{"formula": "reduced-density amorphous InGaZnO4 (ρ = 5.53 g cm⁻³)", "case": "mean spectrum of 32 random O atoms, undefected, smeared by 1 eV, with the energy correction that puts the ZnO peak at its measured position", "xc": "r2SCAN with a full core hole", "remark": "such values missed their lab check; a learned potential made the glass", "leading-edge position of the O K-edge XAS at σ_abs = 0.25 Mb [eV]": 531.90, "centre of gravity of the oxygen K-edge X-ray absorption spectrum over 528–548 eV [eV]": 538.53, "position of the only O K-edge absorption peak [eV]": 534.0}
{"formula": "reaction AlH2(EtCp)* → AlH(EtCp)* + H* on Al/Co-terminated CoAl(110)", "xc": "harmonic transition-state theory on r2SCAN+rVV10//rev-vdW-DF2", "remark": "the same calculation in rev-vdW-DF2 missed its lab check on barriers; the slab's lower magnetic state isn't used", "log10 k_fwd (s⁻¹) at 200 °C": 12.8, "log10 k_fwd (s⁻¹) at 300 °C": 12.8, "log10 k_fwd (s⁻¹) at 400 °C": 12.9, "base-10 logarithm of the per-site reverse rate constant in s⁻¹ at 300 °C and unit coverages": 12.4, "reactive sticking coefficient at 300 °C (log10)": 0.0}
{"formula": "a-Si3N4", "case": "one Ar atom, bottleneck site of one supercell, within a ring formed by 6 Si and 6 N atoms, centred 1.3 Å from the closest atom of the undistorted network, shortest contact Ar···Si = 2.24 Å", "xc": "r2SCAN on r2SCAN+rVV10 geometries", "remark": "not checked against measurements; a learned potential made the glass; bonds of the glass change; a lower path may be missing", "overall permeation barrier along the optimal minimum-energy path (MEP) through the glass, referenced to the isolated gas species [eV]": 8.66, "E_TS − E_min for diffusion (TS: highest point of the easiest path through the glass, min: lowest-energy site) [eV]": 5.96}
{"formula": "O vacancy near the SiO2/strained-Si0.75Ge0.25(001) interface, strain set by Si", "case": "0.9 Å into the Si0.75Ge0.25 from interface 1, total charge 0, reaction: Si-Si + HF → Si-F + H-Si", "xc": "HISS + transition-state theory with a kT/h prefactor", "remark": "one path at one site in one model; the reactants have a lower arrangement; not checked against measurements", "log10 of the zero-point-energy-corrected forward reaction frequency in Hz (s⁻¹) at 125 °C": 2.8, "log10 of the zero-point-energy-corrected forward reaction frequency in Hz (s⁻¹) at 400 °C": 7.2}
{"formula": "the gas-phase dissociative ionization e⁻ + Ti(OtBu)2 → Ti(OtBu) + OtBu⁺ (rearranged) + 2 e⁻", "xc": "PBE0-D3(BJ)//ωB97X-D3(BJ)", "remark": "not checked against measurements; a ground state's spin is unsure", "thermochemical onset at 0 K [eV]": 10.99}
{"formula": "amorphous SiO2 with 4.1 OH/nm²", "case": "reaction O-H* + Ru(tmm)(CO)3 → O-Ru(CO)3(tmm·H)* (Ru(tmm)(CO)3 = tricarbonyl(trimethylenemethane)ruthenium) at a full inhibitor layer of (3-aminopropyl)triethoxysilane (bound by APTES + H* → SiC7H18NO2* + C2H6O; 1.4 per nm²), 1.45 nm² supercell, gas pressure 10 Pa", "xc": "transition-state theory on r2SCAN+rVV10", "remark": "not checked against measurements; an unconfirmed saddle; one patch of a glass that a learned potential made; the slab has a lower form; with estimated vibrations", "log10(A / s⁻¹) for the reaction from the adsorbed state at 250 °C": 11.9, "log10 of the rate constant from the adsorbed state in s⁻¹ at 250 °C": -6.7}
{"formula": "single Cu atom on free-standing monolayer 1H-MoSe2 with a V_MoSe3 vacancy complex (one Mo and three neighbouring Se, cut from the upper face)", "xc": "r2SCAN+rVV10", "remark": "not checked against measurements; leaving the opening costs more", "ΔE‡ for downward passage through the sheet, relative to the landing site on the upper face [eV]": 0.09, "through-layer migration barrier for an atom landing on the lower face, relative to its landing site [eV]": 0.00}
{"formula": "ZrAl", "sg": "Cmcm", "case": "Zr–Al vacancy pair", "xc": "r2SCAN", "remark": "not checked against measurements; a lower path may exist; uses lower magnetic states in which it wasn't relaxed", "migration volume for diffusion along [100] [Å³]": -2.0, "attempt frequency for hops along the a axis (Vineyard theory) [THz]": 43, "magnitude of the imaginary frequency at the saddle point for migration along a [THz]": 3.0}
{"formula": "monoclinic HfO2", "sg": "P21/c", "case": "vacancy of O next to interstitial H, charge -2, spin 1/2, on the O site with 4 Hf at a mean 2.20 Å, about C1 symmetry, nucleus: O with 4 Hf at 2.11 to 2.27 Å, 2.27 Å from the atom with the most spin", "xc": "DD-PBE0 on HSE06 geometries", "remark": "the sign means little, as η is near 1", "nuclear quadrupole coupling constant of ¹⁷O [MHz]": -0.47}
{"formula": "lone Ti atom on a substrate-free pristine hexagonal bilayer SiO2 membrane", "xc": "RPBE on r2SCAN+rVV10 geometries", "remark": "not checked against measurements", "permeation barrier across the sheet, referenced to the landing site [eV]": 0.91}
{"formula": "YRu2Si2", "sg": "I4/mmm", "case": "no grain boundaries, completely diffuse surface scattering, orientation average", "xc": "r2SCAN + a Boltzmann size-effect model", "remark": "not checked against measurements; its bulk resistivity comes from a calculation that missed its lab check", "thin-film resistivity at 295 K and 5 nm thickness [μΩ cm]": 29.5, "thin-film resistivity at 295 K and 10 nm thickness [μΩ cm]": 22.8, "thin-film resistivity at 295 K and 20 nm thickness [μΩ cm]": 19.2, "thin-film resistivity at 295 K and 50 nm thickness [μΩ cm]": 17.2}
{"formula": "amorphous Ga-Zn oxide (Ga:Zn = 5:1)", "case": "Zn atom (bonded to 5 O; 3.54 Å from the defect) at an O vacancy (charge +2; the missing O was bonded to 2 Ga and 2 Zn; nearest metals Ga at 2.2 Å, Ga at 2.4 Å, Zn at 2.5 Å, Zn at 2.7 Å and Ga at 3.0 Å)", "xc": "LAK on r2SCAN geometries", "remark": "such values missed their lab check; a learned potential made the glass; includes a lasting rearrangement of the glass", "C_Q (e²qQ/h) of ⁶⁷Zn [MHz]": 21.5}